Simulation summary

Within PBEsol, C4CaN4PbS4 (C2, No. 5) is found to have a lowest zone-center optical phonon frequency (negative if imaginary) of 42.17 cm-1.